DFT results

1. YVF6 (Fm-3m): r²SCAN+U shifted to the HSE06 gap zero-frequency electronic refractive index 1.41, high-frequency dielectric constant 2.00, optical constant n at 589 nm 1.42, ν_d 64, threshold energy for direct absorption of 1 per micrometer 3.77 eV, calculated excess of the optical onset over the energy gap 0.24 eV